Relaxed structures from a DFT study of these cases:
- a 2-atom Zn cluster on α-cristobalite SiO2(101) with 4.9 F per nm²
- a single Zn adatom on α-cristobalite SiO2(101) with 4.9 F per nm²
- a 3-atom Zn cluster on α-cristobalite SiO2(101) with 4.9 F per nm²
- a 4-atom Zn cluster on α-cristobalite SiO2(101) with 4.9 F per nm²
- a 5-atom Zn cluster on α-cristobalite SiO2(101) with 4.9 F per nm²
- a 6-atom Zn cluster on α-cristobalite SiO2(101) with 4.9 F per nm²

They can include metastable forms and reference structures, such as a clean host or a free molecule. Learned potentials proposed many of the starting structures, and made any amorphous part.

A slab (F8H8O56Si32Zn), relaxed in r2SCAN+rVV10 with the first 40 atoms held:
105
Lattice="12.8567 0 0 -2.0524 12.6918 0 0 0 26.7" pbc="T T F"
H 7.08 2.814 2
H 3.353 5.987 2
H -0.375 9.16 2
H 8.755 12.333 2
H 1.73 0.184 2.474
H 10.859 3.357 2.474
H 7.132 6.53 2.474
H 3.405 9.703 2.474
O 5.86 1.102 3.332
O 2.133 4.275 3.332
O 11.262 7.448 3.332
O 7.535 10.621 3.332
Si 6.589 2.542 3.355
Si 2.862 5.715 3.355
Si -0.866 8.888 3.355
Si 8.264 12.061 3.355
Si 2.254 0.294 3.843
O 9.267 0.518 3.774
Si 11.383 3.467 3.843
O 5.539 3.691 3.774
Si 7.656 6.64 3.843
O 1.812 6.864 3.774
Si 3.929 9.813 3.843
O 10.941 10.037 3.774
O 0 2.816 3.898
O 9.129 5.989 3.898
O 5.402 9.162 3.898
O 1.675 12.335 3.898
Si 5.232 0.017 4.345
O 2.383 1.84 4.29
Si 1.505 3.19 4.345
O 11.512 5.013 4.29
Si 10.634 6.363 4.345
O 7.785 8.186 4.29
Si 6.907 9.536 4.345
O 4.058 11.359 4.29
O 7.806 2.578 4.414
O 4.078 5.75 4.414
O 0.351 8.923 4.414
O 9.48 12.096 4.414
Si 9.104 1.719 4.846
Si 5.376 4.892 4.846
Si 1.649 8.064 4.845
Si 10.778 11.238 4.846
O 10.408 2.673 4.866
O 6.68 5.847 4.866
O 2.953 9.02 4.866
O -0.774 12.192 4.866
O 5.261 0.648 5.833
O 1.537 3.821 5.833
O 10.665 6.995 5.832
O 6.939 10.167 5.832
O 8.901 1.128 6.332
O 5.177 4.298 6.332
O 1.448 7.47 6.331
O 10.577 10.643 6.331
Si 4.713 0.376 7.325
O 0.247 2.112 7.323
Si 0.986 3.548 7.324
O 9.377 5.279 7.316
Si 10.114 6.718 7.322
O 5.643 8.459 7.319
Si 6.386 9.894 7.322
O 1.916 11.634 7.327
O 3.671 1.536 7.737
O -0.06 4.706 7.733
O 9.067 7.874 7.734
O 5.34 11.05 7.732
Si 9.517 1.277 7.821
Si 5.791 4.456 7.82
Si 2.061 7.625 7.82
Si -1.666 10.796 7.82
O 10.989 0.62 7.88
O 7.261 3.796 7.888
O 3.532 6.963 7.886
O -0.195 10.136 7.885
O 9.659 2.83 8.243
O 5.937 6.011 8.233
O 2.208 9.179 8.232
O -1.52 12.35 8.234
Si 12.496 0.992 8.307
Si 8.769 4.167 8.31
Si 5.039 7.341 8.307
Si 1.312 10.511 8.309
O 5.932 0.416 8.381
O 2.2 3.591 8.385
O 11.329 6.761 8.382
O 7.602 9.933 8.382
O 8.543 0.493 8.834
Si 3.505 2.743 8.798
O 4.803 3.691 8.835
Si -0.223 5.911 8.796
O 1.079 6.854 8.835
Si 8.905 9.081 8.795
O 10.208 10.023 8.833
Si 5.18 12.255 8.797
F 12.526 1.552 9.776
F 8.813 4.747 9.771
F 5.071 7.904 9.774
F 1.343 11.069 9.779
F 3.297 2.157 10.236
F -0.433 5.323 10.232
F 8.695 8.495 10.232
F 4.968 11.659 10.231
Zn 6.832 2.367 11.481

A slab (F8H8O56Si32Zn), relaxed in r2SCAN+rVV10 with the first 40 atoms held:
105
Lattice="12.8567 0 0 -2.0524 12.6918 0 0 0 26.7" pbc="T T F"
H 7.08 2.814 2
H 3.353 5.987 2
H -0.375 9.16 2
H 8.755 12.333 2
H 1.73 0.184 2.474
H 10.859 3.357 2.474
H 7.132 6.53 2.474
H 3.405 9.703 2.474
O 5.86 1.102 3.332
O 2.133 4.275 3.332
O 11.262 7.448 3.332
O 7.535 10.621 3.332
Si 6.589 2.542 3.355
Si 2.862 5.715 3.355
Si -0.866 8.888 3.355
Si 8.264 12.061 3.355
Si 2.254 0.294 3.843
O 9.267 0.518 3.774
Si 11.383 3.467 3.843
O 5.539 3.691 3.774
Si 7.656 6.64 3.843
O 1.812 6.864 3.774
Si 3.929 9.813 3.843
O 10.941 10.037 3.774
O 0 2.816 3.898
O 9.129 5.989 3.898
O 5.402 9.162 3.898
O 1.675 12.335 3.898
Si 5.232 0.017 4.345
O 2.383 1.84 4.29
Si 1.505 3.19 4.345
O 11.512 5.013 4.29
Si 10.634 6.363 4.345
O 7.785 8.186 4.29
Si 6.907 9.536 4.345
O 4.058 11.359 4.29
O 7.806 2.578 4.414
O 4.078 5.75 4.414
O 0.351 8.923 4.414
O 9.48 12.096 4.414
Si 9.104 1.719 4.845
Si 5.376 4.891 4.846
Si 1.649 8.064 4.845
Si 10.778 11.238 4.845
O 10.408 2.674 4.866
O 6.68 5.847 4.865
O 2.953 9.02 4.866
O -0.774 12.192 4.866
O 5.262 0.646 5.833
O 1.537 3.822 5.832
O 10.665 6.995 5.832
O 6.936 10.167 5.833
O 8.909 1.125 6.331
O 5.176 4.298 6.332
O 1.449 7.471 6.331
O 10.577 10.644 6.331
Si 4.712 0.379 7.326
O 0.246 2.117 7.324
Si 0.987 3.552 7.324
O 9.37 5.292 7.322
Si 10.114 6.726 7.323
O 5.645 8.463 7.328
Si 6.386 9.898 7.325
O 1.916 11.637 7.331
O 3.67 1.54 7.734
O -0.058 4.71 7.733
O 9.072 7.886 7.734
O 5.341 11.054 7.736
Si 9.521 1.284 7.82
Si 5.79 4.455 7.82
Si 2.062 7.627 7.819
Si -1.664 10.8 7.818
O 10.991 0.625 7.894
O 7.259 3.794 7.887
O 3.532 6.966 7.886
O -0.195 10.137 7.883
O 9.664 2.84 8.226
O 5.936 6.01 8.23
O 2.209 9.182 8.23
O -1.515 12.355 8.228
Si 12.501 0.996 8.311
Si 8.766 4.171 8.307
Si 5.039 7.341 8.31
Si 1.311 10.513 8.311
O 5.929 0.421 8.383
O 2.203 3.596 8.382
O 11.331 6.765 8.382
O 7.605 9.942 8.381
O 8.535 0.51 8.829
Si 3.506 2.744 8.797
O 4.808 3.686 8.837
Si -0.223 5.915 8.796
O 1.08 6.857 8.835
Si 8.907 9.091 8.796
O 10.21 10.032 8.836
Si 5.18 12.262 8.796
F 12.549 1.555 9.779
F 8.802 4.734 9.775
F 5.072 7.898 9.779
F 1.34 11.066 9.781
F 3.293 2.156 10.232
F -0.434 5.326 10.231
F 8.696 8.503 10.232
F 4.972 11.678 10.234
Zn 9.716 1.94 11.894

A slab (F8H8O56Si32Zn), relaxed in PBEsol with the first 40 atoms held:
105
Lattice="12.8567 0 0 -2.0524 12.6918 0 0 0 26.7" pbc="T T F"
H 7.08 2.814 2
H 3.353 5.987 2
H -0.375 9.16 2
H 8.755 12.333 2
H 1.73 0.184 2.474
H 10.859 3.357 2.474
H 7.132 6.53 2.474
H 3.405 9.703 2.474
O 5.86 1.102 3.332
O 2.133 4.275 3.332
O 11.262 7.448 3.332
O 7.535 10.621 3.332
Si 6.589 2.542 3.355
Si 2.862 5.715 3.355
Si -0.866 8.888 3.355
Si 8.264 12.061 3.355
Si 2.254 0.294 3.843
O 9.267 0.518 3.774
Si 11.383 3.467 3.843
O 5.539 3.691 3.774
Si 7.656 6.64 3.843
O 1.812 6.864 3.774
Si 3.929 9.813 3.843
O 10.941 10.037 3.774
O 0 2.816 3.898
O 9.129 5.989 3.898
O 5.402 9.162 3.898
O 1.675 12.335 3.898
Si 5.232 0.017 4.345
O 2.383 1.84 4.29
Si 1.505 3.19 4.345
O 11.512 5.013 4.29
Si 10.634 6.363 4.345
O 7.785 8.186 4.29
Si 6.907 9.536 4.345
O 4.058 11.359 4.29
O 7.806 2.578 4.414
O 4.078 5.75 4.414
O 0.351 8.923 4.414
O 9.48 12.096 4.414
Si 9.106 1.718 4.859
O 10.415 2.675 4.883
Si 5.379 4.891 4.858
O 6.686 5.849 4.883
Si 1.652 8.064 4.858
O 2.959 9.021 4.883
Si 10.781 11.237 4.858
O -0.768 12.194 4.883
O 5.26 0.641 5.845
O 1.536 3.814 5.845
O 10.664 6.988 5.845
O 6.938 10.161 5.845
O 8.903 1.133 6.356
O 5.179 4.304 6.355
O 1.45 7.475 6.354
O 10.579 10.648 6.354
Si 0.991 3.558 7.349
Si 10.119 6.728 7.348
Si 6.391 9.904 7.348
Si 4.719 0.386 7.351
O 0.245 2.121 7.375
O 9.375 5.289 7.368
O 5.641 8.468 7.371
O 1.914 11.643 7.379
O 5.342 11.069 7.75
O 3.674 1.555 7.755
O -0.058 4.725 7.751
O 9.069 7.893 7.751
O 10.994 0.61 7.915
Si 9.524 1.286 7.851
O 7.265 3.785 7.923
Si 5.797 4.465 7.851
O 3.536 6.953 7.921
Si 2.068 7.633 7.85
O -0.19 10.125 7.92
Si -1.66 10.804 7.85
O 9.681 2.84 8.285
O 5.959 6.02 8.275
O 2.23 9.189 8.274
O -1.498 12.359 8.277
O 5.94 0.445 8.413
Si 12.498 0.996 8.364
O 2.208 3.619 8.416
Si 8.771 4.17 8.367
O 11.338 6.79 8.414
Si 5.041 7.345 8.364
O 7.61 9.961 8.413
Si 1.313 10.515 8.366
Si 3.51 2.755 8.832
Si -0.219 5.924 8.83
Si 8.91 9.093 8.829
Si 5.185 12.267 8.832
O 8.552 0.509 8.883
O 4.812 3.707 8.884
O 1.088 6.87 8.884
O 10.217 10.039 8.882
F 12.517 1.538 9.847
F 8.804 4.733 9.842
F 5.062 7.889 9.846
F 1.334 11.054 9.85
F 3.294 2.165 10.277
F -0.437 5.331 10.273
F 8.691 8.503 10.273
F 4.964 11.667 10.272
Zn 6.825 2.363 11.537

A slab (F8H8O56Si32Zn), relaxed in rev-vdW-DF2 with the first 40 atoms held:
105
Lattice="12.8567 0 0 -2.0524 12.6918 0 0 0 26.7" pbc="T T F"
H 7.08 2.814 2
H 3.353 5.987 2
H -0.375 9.16 2
H 8.755 12.333 2
H 1.73 0.184 2.474
H 10.859 3.357 2.474
H 7.132 6.53 2.474
H 3.405 9.703 2.474
O 5.86 1.102 3.332
O 2.133 4.275 3.332
O 11.262 7.448 3.332
O 7.535 10.621 3.332
Si 6.589 2.542 3.355
Si 2.862 5.715 3.355
Si -0.866 8.888 3.355
Si 8.264 12.061 3.355
Si 2.254 0.294 3.843
O 9.267 0.518 3.774
Si 11.383 3.467 3.843
O 5.539 3.691 3.774
Si 7.656 6.64 3.843
O 1.812 6.864 3.774
Si 3.929 9.813 3.843
O 10.941 10.037 3.774
O 0 2.816 3.898
O 9.129 5.989 3.898
O 5.402 9.162 3.898
O 1.675 12.335 3.898
Si 5.232 0.017 4.345
O 2.383 1.84 4.29
Si 1.505 3.19 4.345
O 11.512 5.013 4.29
Si 10.634 6.363 4.345
O 7.785 8.186 4.29
Si 6.907 9.536 4.345
O 4.058 11.359 4.29
O 7.806 2.578 4.414
O 4.078 5.75 4.414
O 0.351 8.923 4.414
O 9.48 12.096 4.414
Si 9.105 1.715 4.865
O 10.416 2.674 4.893
Si 5.378 4.888 4.864
O 6.688 5.848 4.892
Si 1.65 8.061 4.864
O 2.961 9.021 4.892
Si 10.779 11.234 4.865
O -0.767 12.193 4.892
O 5.261 0.654 5.844
O 1.536 3.827 5.844
O 10.665 7.001 5.844
O 6.938 10.173 5.844
O 8.891 1.114 6.358
O 5.167 4.285 6.357
O 1.438 7.457 6.357
O 10.568 10.63 6.357
Si 4.699 0.381 7.342
O 0.236 2.103 7.34
Si 0.971 3.553 7.341
O 9.366 5.271 7.332
Si 10.1 6.723 7.339
O 5.632 8.45 7.336
Si 6.371 9.898 7.34
O 1.905 11.626 7.343
O 3.639 1.542 7.747
O -0.093 4.712 7.743
O 9.035 7.88 7.745
O 5.307 11.056 7.742
O 10.99 0.579 7.913
Si 9.518 1.261 7.855
O 7.262 3.754 7.921
Si 5.791 4.44 7.855
O 3.533 6.922 7.919
Si 2.062 7.609 7.854
O -0.194 10.095 7.918
Si -1.665 10.78 7.855
Si 12.499 0.98 8.346
O 9.686 2.821 8.28
Si 8.773 4.155 8.347
O 5.965 6.001 8.271
Si 5.043 7.329 8.346
O 2.236 9.171 8.271
Si 1.316 10.499 8.348
O -1.492 12.341 8.273
O 5.912 0.437 8.421
O 2.18 3.612 8.424
O 11.309 6.782 8.422
O 7.582 9.953 8.421
Si 3.483 2.741 8.835
Si -0.245 5.91 8.834
Si 8.884 9.079 8.833
Si 5.159 12.252 8.835
O 8.535 0.489 8.885
O 4.797 3.684 8.886
O 1.071 6.849 8.886
O 10.201 10.018 8.885
F 12.527 1.55 9.825
F 8.813 4.743 9.819
F 5.073 7.9 9.824
F 1.345 11.067 9.828
F 3.265 2.136 10.279
F -0.464 5.303 10.276
F 8.664 8.474 10.276
F 4.937 11.637 10.274
Zn 6.83 2.368 11.719

A slab (F8H8O56Si32Zn2), relaxed in r2SCAN+rVV10 with the first 40 atoms held:
106
Lattice="12.8567 0 0 -2.0524 12.6918 0 0 0 26.7" pbc="T T F"
H 7.08 2.814 2
H 3.353 5.987 2
H -0.375 9.16 2
H 8.755 12.333 2
H 1.73 0.184 2.474
H 10.859 3.357 2.474
H 7.132 6.53 2.474
H 3.405 9.703 2.474
O 5.86 1.102 3.332
O 2.133 4.275 3.332
O 11.262 7.448 3.332
O 7.535 10.621 3.332
Si 6.589 2.542 3.355
Si 2.862 5.715 3.355
Si -0.866 8.888 3.355
Si 8.264 12.061 3.355
Si 2.254 0.294 3.843
O 9.267 0.518 3.774
Si 11.383 3.467 3.843
O 5.539 3.691 3.774
Si 7.656 6.64 3.843
O 1.812 6.864 3.774
Si 3.929 9.813 3.843
O 10.941 10.037 3.774
O 0 2.816 3.898
O 9.129 5.989 3.898
O 5.402 9.162 3.898
O 1.675 12.335 3.898
Si 5.232 0.017 4.345
O 2.383 1.84 4.29
Si 1.505 3.19 4.345
O 11.512 5.013 4.29
Si 10.634 6.363 4.345
O 7.785 8.186 4.29
Si 6.907 9.536 4.345
O 4.058 11.359 4.29
O 7.806 2.578 4.414
O 4.078 5.75 4.414
O 0.351 8.923 4.414
O 9.48 12.096 4.414
Si 9.103 1.719 4.845
Si 5.376 4.892 4.846
Si 1.649 8.065 4.845
Si 10.779 11.238 4.846
O 10.408 2.673 4.866
O 6.68 5.847 4.866
O 2.953 9.019 4.866
O -0.774 12.193 4.865
O 5.264 0.648 5.832
O 1.538 3.821 5.832
O 10.662 6.991 5.834
O 6.939 10.165 5.833
O 8.898 1.125 6.33
O 5.173 4.298 6.331
O 1.445 7.472 6.33
O 10.585 10.645 6.333
Si 4.703 0.37 7.318
O 0.222 2.12 7.307
Si 0.974 3.551 7.318
O 9.358 5.291 7.326
Si 10.109 6.722 7.325
O 5.639 8.456 7.315
Si 6.38 9.892 7.321
O 1.907 11.626 7.303
O 3.658 1.528 7.726
O -0.066 4.713 7.723
O 9.072 7.888 7.734
O 5.334 11.05 7.727
Si 9.505 1.281 7.821
Si 5.78 4.45 7.822
Si 2.056 7.621 7.82
Si -1.671 10.812 7.826
O 10.974 0.618 7.89
O 7.25 3.79 7.894
O 3.528 6.965 7.886
O -0.203 10.15 7.917
O 9.652 2.835 8.233
O 5.926 6.004 8.238
O 2.198 9.176 8.235
O -1.527 12.369 8.228
Si 12.48 1.006 8.303
Si 8.758 4.168 8.312
Si 5.035 7.34 8.307
Si 1.314 10.516 8.309
O 5.911 0.404 8.387
O 2.185 3.577 8.384
O 11.323 6.757 8.386
O 7.588 9.93 8.389
O 8.518 0.511 8.832
Si 3.493 2.731 8.791
O 4.792 3.678 8.831
Si -0.229 5.909 8.799
O 1.08 6.841 8.833
Si 8.899 9.09 8.798
O 10.189 10.048 8.833
Si 5.169 12.253 8.793
F 12.517 1.582 9.765
F 8.795 4.728 9.78
F 5.072 7.909 9.771
F 1.392 11.1 9.769
F 3.287 2.136 10.225
F -0.434 5.295 10.225
F 8.702 8.503 10.237
F 4.965 11.66 10.229
Zn -0.64 8.719 11.381
Zn -1.276 11.551 11.827

A slab (F8H8O56Si32Zn2), relaxed in r2SCAN+rVV10 with the first 40 atoms held:
106
Lattice="12.8567 0 0 -2.0524 12.6918 0 0 0 26.7" pbc="T T F"
H 7.08 2.814 2
H 3.353 5.987 2
H -0.375 9.16 2
H 8.755 12.333 2
H 1.73 0.184 2.474
H 10.859 3.357 2.474
H 7.132 6.53 2.474
H 3.405 9.703 2.474
O 5.86 1.102 3.332
O 2.133 4.275 3.332
O 11.262 7.448 3.332
O 7.535 10.621 3.332
Si 6.589 2.542 3.355
Si 2.862 5.715 3.355
Si -0.866 8.888 3.355
Si 8.264 12.061 3.355
Si 2.254 0.294 3.843
O 9.267 0.518 3.774
Si 11.383 3.467 3.843
O 5.539 3.691 3.774
Si 7.656 6.64 3.843
O 1.812 6.864 3.774
Si 3.929 9.813 3.843
O 10.941 10.037 3.774
O 0 2.816 3.898
O 9.129 5.989 3.898
O 5.402 9.162 3.898
O 1.675 12.335 3.898
Si 5.232 0.017 4.345
O 2.383 1.84 4.29
Si 1.505 3.19 4.345
O 11.512 5.013 4.29
Si 10.634 6.363 4.345
O 7.785 8.186 4.29
Si 6.907 9.536 4.345
O 4.058 11.359 4.29
O 7.806 2.578 4.414
O 4.078 5.75 4.414
O 0.351 8.923 4.414
O 9.48 12.096 4.414
Si 9.104 1.719 4.845
Si 5.376 4.892 4.846
Si 1.65 8.065 4.844
Si 10.778 11.238 4.846
O 10.408 2.674 4.866
O 6.68 5.846 4.866
O 2.954 9.02 4.866
O -0.774 12.192 4.866
O 5.267 0.648 5.833
O 1.532 3.819 5.834
O 10.667 6.992 5.833
O 6.937 10.161 5.835
O 8.902 1.122 6.329
O 5.172 4.301 6.331
O 1.448 7.469 6.328
O 10.576 10.642 6.33
Si 4.711 0.343 7.316
O 0.252 2.078 7.3
Si 0.989 3.517 7.324
O 9.388 5.251 7.296
Si 10.118 6.693 7.321
O 5.667 8.415 7.305
Si 6.391 9.861 7.323
O 1.925 11.594 7.279
O 3.653 1.481 7.743
O 9.065 7.836 7.749
Si 9.511 1.26 7.82
Si 5.785 4.427 7.823
O -0.062 4.659 7.76
Si 2.061 7.614 7.817
Si -1.67 10.78 7.822
O 5.335 11.001 7.751
O 10.983 0.604 7.885
O 7.263 3.781 7.872
O 3.533 6.959 7.883
O -0.197 10.125 7.883
O 2.199 9.163 8.247
Si 12.492 0.978 8.302
O 9.652 2.81 8.251
Si 8.769 4.151 8.297
O 5.916 5.974 8.269
Si 5.041 7.321 8.309
Si 1.312 10.502 8.293
O -1.532 12.33 8.253
O 5.921 0.37 8.382
O 2.208 3.549 8.378
O 11.332 6.726 8.382
O 7.607 9.902 8.382
O 8.529 0.473 8.822
Si 3.505 2.694 8.802
O 4.822 3.615 8.82
Si -0.221 5.881 8.802
O 1.08 6.826 8.819
Si 8.908 9.051 8.801
O 10.212 9.99 8.828
Si 5.176 12.22 8.799
F 1.359 11.106 9.744
F 12.53 1.565 9.76
F 8.805 4.739 9.755
F 5.08 7.923 9.763
F 3.296 2.105 10.237
F 8.699 8.477 10.243
F 4.976 11.649 10.244
F -0.419 5.324 10.253
Zn 3.116 5.564 11.375
Zn 2.006 8.206 11.836

A slab (F8H8O56Si32Zn2), relaxed in r2SCAN+rVV10 with the first 40 atoms held:
106
Lattice="12.8567 0 0 -2.0524 12.6918 0 0 0 26.7" pbc="T T F"
H 7.08 2.814 2
H 3.353 5.987 2
H -0.375 9.16 2
H 8.755 12.333 2
H 1.73 0.184 2.474
H 10.859 3.357 2.474
H 7.132 6.53 2.474
H 3.405 9.703 2.474
O 5.86 1.102 3.332
O 2.133 4.275 3.332
O 11.262 7.448 3.332
O 7.535 10.621 3.332
Si 6.589 2.542 3.355
Si 2.862 5.715 3.355
Si -0.866 8.888 3.355
Si 8.264 12.061 3.355
Si 2.254 0.294 3.843
O 9.267 0.518 3.774
Si 11.383 3.467 3.843
O 5.539 3.691 3.774
Si 7.656 6.64 3.843
O 1.812 6.864 3.774
Si 3.929 9.813 3.843
O 10.941 10.037 3.774
O 0 2.816 3.898
O 9.129 5.989 3.898
O 5.402 9.162 3.898
O 1.675 12.335 3.898
Si 5.232 0.017 4.345
O 2.383 1.84 4.29
Si 1.505 3.19 4.345
O 11.512 5.013 4.29
Si 10.634 6.363 4.345
O 7.785 8.186 4.29
Si 6.907 9.536 4.345
O 4.058 11.359 4.29
O 7.806 2.578 4.414
O 4.078 5.75 4.414
O 0.351 8.923 4.414
O 9.48 12.096 4.414
Si 9.104 1.719 4.845
Si 5.376 4.892 4.846
Si 1.649 8.065 4.845
Si 10.778 11.238 4.846
O 10.408 2.674 4.866
O 6.68 5.846 4.866
O 2.953 9.02 4.866
O -0.774 12.192 4.866
O 5.263 0.645 5.834
O 1.535 3.818 5.834
O 10.667 6.995 5.832
O 6.936 10.163 5.834
O 8.906 1.126 6.331
O 5.173 4.298 6.331
O 1.446 7.47 6.33
O 10.574 10.646 6.332
Si 4.71 0.365 7.323
O 0.249 2.093 7.309
Si 0.981 3.534 7.322
O 9.365 5.276 7.296
Si 10.107 6.711 7.318
O 5.639 8.45 7.317
Si 6.385 9.883 7.324
O 1.922 11.618 7.316
O 3.663 1.519 7.736
O -0.069 4.684 7.737
O 9.059 7.863 7.731
O 5.342 11.041 7.739
Si 9.513 1.283 7.822
Si 5.782 4.448 7.822
Si 2.054 7.616 7.822
Si -1.67 10.786 7.822
O 10.983 0.625 7.899
O 7.252 3.787 7.888
O 3.525 6.957 7.889
O -0.196 10.134 7.879
O 9.655 2.837 8.237
O 5.927 6.001 8.242
O 2.2 9.168 8.242
Si 12.496 0.988 8.31
Si 8.76 4.171 8.299
Si 5.032 7.335 8.309
Si 1.31 10.505 8.306
O -1.533 12.337 8.251
O 5.922 0.404 8.386
O 2.194 3.574 8.385
O 11.318 6.739 8.383
O 7.6 9.918 8.384
O 8.525 0.508 8.828
Si 3.5 2.727 8.797
O 4.8 3.672 8.833
Si -0.232 5.893 8.796
O 1.069 6.838 8.829
Si 8.902 9.066 8.801
O 10.215 9.992 8.828
Si 5.177 12.249 8.796
F 12.552 1.577 9.769
F 8.799 4.76 9.757
F 5.066 7.905 9.773
F 1.343 11.075 9.77
F 3.295 2.14 10.235
F -0.437 5.308 10.235
F 8.694 8.462 10.23
F 4.977 11.67 10.238
Zn 8.479 11.937 11.41
Zn 9.781 2.046 11.831

A slab (F8H8O56Si32Zn2), relaxed in r2SCAN+rVV10 with the first 40 atoms held:
106
Lattice="12.8567 0 0 -2.0524 12.6918 0 0 0 26.7" pbc="T T F"
H 7.08 2.814 2
H 3.353 5.987 2
H -0.375 9.16 2
H 8.755 12.333 2
H 1.73 0.184 2.474
H 10.859 3.357 2.474
H 7.132 6.53 2.474
H 3.405 9.703 2.474
O 5.86 1.102 3.332
O 2.133 4.275 3.332
O 11.262 7.448 3.332
O 7.535 10.621 3.332
Si 6.589 2.542 3.355
Si 2.862 5.715 3.355
Si -0.866 8.888 3.355
Si 8.264 12.061 3.355
Si 2.254 0.294 3.843
O 9.267 0.518 3.774
Si 11.383 3.467 3.843
O 5.539 3.691 3.774
Si 7.656 6.64 3.843
O 1.812 6.864 3.774
Si 3.929 9.813 3.843
O 10.941 10.037 3.774
O 0 2.816 3.898
O 9.129 5.989 3.898
O 5.402 9.162 3.898
O 1.675 12.335 3.898
Si 5.232 0.017 4.345
O 2.383 1.84 4.29
Si 1.505 3.19 4.345
O 11.512 5.013 4.29
Si 10.634 6.363 4.345
O 7.785 8.186 4.29
Si 6.907 9.536 4.345
O 4.058 11.359 4.29
O 7.806 2.578 4.414
O 4.078 5.75 4.414
O 0.351 8.923 4.414
O 9.48 12.096 4.414
Si 9.104 1.719 4.845
Si 5.377 4.892 4.846
Si 1.649 8.065 4.846
Si 10.778 11.238 4.846
O 10.408 2.673 4.866
O 6.68 5.847 4.865
O 2.953 9.02 4.865
O -0.774 12.193 4.865
O 5.265 0.648 5.832
O 1.534 3.814 5.835
O 10.667 6.996 5.831
O 6.937 10.168 5.832
O 8.901 1.127 6.33
O 5.176 4.298 6.331
O 1.449 7.47 6.331
O 10.575 10.647 6.332
Si 4.711 0.375 7.322
O 0.254 2.104 7.339
Si 0.988 3.543 7.329
O 9.377 5.279 7.31
Si 10.113 6.717 7.321
O 5.637 8.459 7.314
Si 6.387 9.891 7.322
O 1.915 11.633 7.317
O 3.669 1.535 7.731
O -0.058 4.7 7.737
O 9.062 7.865 7.734
O 5.348 11.052 7.739
Si 9.515 1.281 7.818
Si 5.792 4.454 7.819
Si 2.061 7.625 7.82
Si -1.668 10.79 7.822
O 10.985 0.62 7.879
O 7.262 3.793 7.884
O 3.53 6.961 7.889
O -0.193 10.137 7.878
O 9.666 2.834 8.234
O 5.935 6.008 8.231
O 2.208 9.18 8.232
Si 12.489 0.986 8.318
Si 8.771 4.167 8.304
Si 5.038 7.34 8.305
Si 1.312 10.512 8.303
O -1.531 12.341 8.252
O 5.923 0.41 8.386
O 2.208 3.593 8.383
O 11.328 6.755 8.382
O 7.603 9.921 8.379
O 8.525 0.52 8.832
Si 3.51 2.74 8.795
O 4.813 3.681 8.836
Si -0.224 5.909 8.796
O 1.076 6.855 8.834
Si 8.904 9.072 8.8
O 10.219 9.997 8.83
Si 5.179 12.258 8.799
F 12.515 1.553 9.786
F 8.807 4.734 9.769
F 5.077 7.906 9.771
F 1.343 11.074 9.771
F 3.301 2.15 10.23
F -0.431 5.322 10.233
F 8.696 8.473 10.233
F 4.968 11.674 10.238
Zn 8.604 11.891 11.465
Zn 12.145 0.645 13.499

A slab (F8H8O56Si32Zn2), relaxed in PBEsol with the first 40 atoms held:
106
Lattice="12.8567 0 0 -2.0524 12.6918 0 0 0 26.7" pbc="T T F"
H 7.08 2.814 2
H 3.353 5.987 2
H -0.375 9.16 2
H 8.755 12.333 2
H 1.73 0.184 2.474
H 10.859 3.357 2.474
H 7.132 6.53 2.474
H 3.405 9.703 2.474
O 5.86 1.102 3.332
O 2.133 4.275 3.332
O 11.262 7.448 3.332
O 7.535 10.621 3.332
Si 6.589 2.542 3.355
Si 2.862 5.715 3.355
Si -0.866 8.888 3.355
Si 8.264 12.061 3.355
Si 2.254 0.294 3.843
O 9.267 0.518 3.774
Si 11.383 3.467 3.843
O 5.539 3.691 3.774
Si 7.656 6.64 3.843
O 1.812 6.864 3.774
Si 3.929 9.813 3.843
O 10.941 10.037 3.774
O 0 2.816 3.898
O 9.129 5.989 3.898
O 5.402 9.162 3.898
O 1.675 12.335 3.898
Si 5.232 0.017 4.345
O 2.383 1.84 4.29
Si 1.505 3.19 4.345
O 11.512 5.013 4.29
Si 10.634 6.363 4.345
O 7.785 8.186 4.29
Si 6.907 9.536 4.345
O 4.058 11.359 4.29
O 7.806 2.578 4.414
O 4.078 5.75 4.414
O 0.351 8.923 4.414
O 9.48 12.096 4.414
Si 9.107 1.718 4.858
O 10.414 2.676 4.883
Si 5.379 4.891 4.858
O 6.686 5.848 4.882
Si 1.652 8.064 4.858
O 2.959 9.021 4.883
Si 10.781 11.237 4.859
O -0.768 12.194 4.883
O 5.262 0.639 5.846
O 1.534 3.812 5.846
O 10.666 6.988 5.844
O 6.935 10.157 5.847
O 8.908 1.131 6.355
O 5.175 4.304 6.355
O 1.448 7.475 6.353
O 10.576 10.651 6.355
Si 4.715 0.375 7.348
Si 0.987 3.543 7.347
O 9.363 5.285 7.348
Si 10.113 6.721 7.343
Si 6.391 9.892 7.35
O 0.247 2.102 7.36
O 5.636 8.459 7.369
O 1.919 11.628 7.367
O 9.061 7.882 7.749
O 3.665 1.539 7.754
O -0.067 4.703 7.755
O 5.344 11.06 7.756
O 10.988 0.614 7.934
Si 9.52 1.291 7.852
O 7.257 3.777 7.923
Si 5.788 4.457 7.852
O 3.53 6.946 7.924
Si 2.061 7.624 7.852
O -0.191 10.123 7.914
Si -1.664 10.794 7.853
O 9.677 2.847 8.279
O 5.949 6.01 8.284
O 2.222 9.178 8.285
O -1.511 12.347 8.293
O 5.931 0.432 8.417
Si 12.498 0.991 8.367
O 2.202 3.603 8.416
Si 8.762 4.174 8.356
O 11.327 6.768 8.415
Si 5.034 7.338 8.365
O 7.609 9.946 8.415
Si 1.312 10.509 8.362
Si 3.505 2.739 8.832
Si -0.227 5.905 8.831
Si 8.907 9.078 8.835
Si 5.182 12.261 8.83
O 8.534 0.524 8.877
O 4.809 3.688 8.882
O 1.078 6.854 8.878
O 10.224 10.009 8.877
F 12.543 1.563 9.84
F 8.79 4.745 9.828
F 5.056 7.89 9.844
F 1.334 11.061 9.841
F 3.291 2.148 10.275
F -0.441 5.315 10.275
F 8.69 8.47 10.271
F 4.973 11.677 10.279
Zn 8.473 11.934 11.466
Zn 9.775 2.042 11.887
